crystal & system & method & remark & result \\
\hline
amorphous SiO₂ with 4.1 OH/nm² & reaction O-H* + Ru(tmm)(CO)3 → O-Ru(CO)3(tmm·H)* (Ru(tmm)(CO)3 = tricarbonyl(trimethylenemethane)ruthenium) at a full inhibitor layer of (dimethylamino)trimethylsilane (bound by SiMe3(NMe2) + H* → SiC3H9* + C2H7N; 2.8 per nm²), lateral cell area: 1.45 nm² & rev-vdW-DF2//r2SCAN+rVV10 & not checked against measurements; an unconfirmed saddle; one patch of a glass that a learned potential made; the slab has a lower form & transition-state energy (relative to the separated reactants) 2.60 eV; activation barrier (from the adsorbed state) 3.06 eV; shift of the transition-state energy by the inhibitor (inhibited less uninhibited surface, each at its best site) 2.37 eV \\
clean TiN(100) surface & F atom (bonded to C) of intact adsorbed CF3COOH, coverage = 0.86/nm2 & r2SCAN+rVV10 & at best metastable, as a reacted form is lower & bond length F-C 1.32 Å; height above the adsorbate-free surface's top heavy atom 3.9 Å \\
Si(100)-p(2×2) (bare surface, buckled dimers) & reaction SiHCl3 → SiHCl2* + Cl*, lateral cell area: 1.18 nm² & r2SCAN+rVV10 & - & Si-Si distance at the transition state (a bond that the reaction forms) 3.04 Å; Cl-Si distance at the transition state (a bond that the reaction forms) 2.39 Å; Si-Cl distance at the transition state (a bond that the reaction breaks) 2.16 Å; lower bound on the transition state's imaginary frequency 87 cm-1; zero-point correction to the transition-state energy (relative to the separated reactants) 0.00 eV \\
one Ag atom on free-standing pristine graphene, at 6% biaxial tension & where it lands & r2SCAN+rVV10 & the spin state depends on the k-mesh & Hirshfeld moment of Ag 0.72 μB; net spin moment 0.99 μB \\
gas-phase reaction WOF4(NH2Me) → WOF4 + MeNH2 & - & r2SCAN-D4//PBE0-D3(BJ) & this method missed its lab check & bond dissociation enthalpy at 298 K 112.6 kJ/mol \\
isolated neutral S–I atom pair & lowest potential curve found, separated-atom asymptote set to zero & scalar-relativistic ωB97M-V & not checked against measurements & interaction energy (1.2 Å apart) 71.52 eV; interaction energy (1.3 Å apart) 47.49 eV; interaction energy (1.4 Å apart) 30.57 eV; interaction energy (1.5 Å apart) 18.89 eV; interaction energy (1.6 Å apart) 10.98 eV; interaction energy (1.8 Å apart) 2.292 eV \\
zirconium-doped HfO₂ in the polar Pca2_1 phase, Zr on 75% of cation sites & stress-free, one SQS (Zr₂₄Hf₈O₆₄), homogeneous switching, polar layers become spacers and spacers become polar & r2SCAN+rVV10 & not checked against measurements & energy of the reversed state relative to the start, with the dopants left in place 0.1 meV per formula unit; spontaneous polarization (half the charge switched along c) 53.7 μC/cm² \\
polar o-phase of ZrO₂ (Pca2₁) & (001) thin film, +3% biaxial misfit strain, collective polarization reversal with O²⁻ moving across the cation layers, via space group Pbcm & RPA@r2SCAN on r2SCAN+rVV10 geometries & not checked against measurements & switching barrier 149.8 meV per formula unit \\